First-principles data

| formula | symmetry | system | method | remark | result |
|---|---|---|---|---|---|
| AuV4C2S | P-6m2, no. 187 | - | r2SCAN meta-GGA | - | lattice constant a 3.042 Å; lattice constant c 11.79 Å |
| CsBF4 | Pnma | (010) surface, 8.7 Å film | DFT-LDA | - | electron affinity 1.66 eV |
| Rb3KZn2Sn2 | Pm | Cs substituting for Rb (site 3 of 3), 1 in 12 | DFT (PBEsol) | - | substitution energy -0.06 eV |
| BiIn2Se4 | Imma, no. 74 | - | DFT-LDA | doubtful: it includes the strain energy of another functional's geometry | formation energy -0.41 eV per atom |
| (110)-oriented ordered MgSe0.5Te0.5 surface | P4/mmm, no. 123 | 11.4 Å slab | DFT-LDA | doubtful: it includes the strain energy of another functional's geometry | surface energy 0.33 J/m² |
| PdTa4 | Fmmm, no. 69 | - | HISS | - | computed band gap 0.00 eV |
| (0001)-oriented Al4Pt2Mn surface | R-3m, no. 166 | 13.5 Å slab | MACE-MPA-0 (machine-learned potential) | - | surface energy 1.40 J/m² |
| ordered Cd0.875Zn0.125S | Imm2, no. 44 | neutral Li_i, vs. pure elements, 32 atoms/cell | PET-OMat-S (machine-learned potential) | - | formation energy -0.92 eV |
| ordered VMoGe1.5Si2.5 | Amm2, no. 38 | Ti_V (next to 3 Ge and 7 Si), site fraction 1/6 | HSE03 | - | density of states within about 0.4 eV of the Fermi level 0.293 states/eV per atom |
| Al2AuZr2 | C2/m, no. 12 | Ga_Au, site fraction 1/6 | HISS | - | density of states within about 0.4 eV of the Fermi level 0.389 states/eV per atom |
| Bi3ScO6 | P21/c, no. 14 | neutral Vac_Sc, 40-site supercell | HSE06 hybrid DFT | doubtful | computed widest gap near the Fermi level 1.032 eV |
| (0001)-oriented In6PtSr2 surface | P-3m1, no. 164 | 12.6 Å slab | r2SCAN meta-GGA | - | mean distance to the nearest neighbour 2.902 Å; distance between the film's outermost nuclei 10.06 Å; shortest distance between two atoms 2.738 Å |
| NbTiO4 | Cm, no. 8 | neutral Vac_Nb (site 2 of 3), 36-site supercell | r2SCAN+rVV10 | - | density of states within about 0.4 eV of the Fermi level 0.341 states/eV per atom |
| OsKOBr4 | C2/m, no. 12 | atomically thin sheet, N = 2 layers | rVV10 | doubtful | cleavage energy 0.32 J/m² |
| InZnRh4Sc2 | C2/m, no. 12 | - | r2SCAN meta-GGA | - | density of states within about 0.4 eV of the Fermi level 0.330 states/eV per atom |
| ordered Sn0.1875Ge0.0625Si0.75 | Cm, no. 8 | Ga_Sn (next to 3 Si and 1 Sn), site fraction 1/9 | DFT (PBEsol) | - | substitution energy -0.52 eV |